Computed values

Q: What does HSEsol give for Ag<sub>8</sub>Ga<sub>8</sub>Te<sub>7</sub>SeS<sub>8</sub> (P1)?
A: The calculated bandgap is 1.56 eV.

Task: estimate the GW (G0W0 from r2SCAN) result for anhydrite (calcium sulfate) (Cmcm).
Answer: calculated bandgap 9.79 eV

Q: What does DD-r2SCANH with spin-orbit coupling give for Bi2WO4(TeO3)2 (C2/c)?
A: The calculated bandgap is 4.08 eV.

Q: What does HSE give for LiPrW2O8 (P-1) (remark: 4f levels left out)?
A: The calculated bandgap is 5.02 eV.

Q: What does r2SCANh give for Ca<sub>2</sub>BiO<sub>2</sub>(AsO<sub>4</sub>) (Cmc2<sub>1</sub>)?
A: The calculated bandgap is 4.51 eV.

Q: What does HSEsol give for Mg<sub>4</sub>Cd<sub>11</sub>BeTe<sub>16</sub> (I-42m)?
A: The calculated bandgap is 2.00 eV.

Task: estimate the DD-r2SCANH with spin-orbit coupling result for Cu2MgIn2S5 (C2221).
Answer: calculated bandgap 1.70 eV

Task: estimate the an optimally tuned hybrid with spin-orbit coupling result for SrCu<sub>2</sub>GeS<sub>4</sub> (P3<sub>2</sub>21).
Answer: calculated bandgap 2.80 eV
Experiment gives SrCu2GeS4 (trigonal) a band gap of 2.8 eV.

Task: estimate the HSE result for BaF2 (P63/mmc).
Answer: calculated bandgap 8.00 eV
When BaF2 (fluorite, Fm-3m) is measured, the band gap is 10.59 eV (low temperature).

Task: estimate the HSE result for cadmium fluorosulfate (P-3).
Answer: calculated bandgap 6.57 eV

Q: What does HSE give for AgGe<sub>3</sub>S<sub>8</sub>F<sub>48</sub> (C2/m)?
A: The calculated bandgap is 1.81 eV.

Q: What does r2SCAN0 give for Cs24Pr7TiO24 (Cm) (remark: 4f levels left out)?
A: The calculated bandgap is 1.57 eV.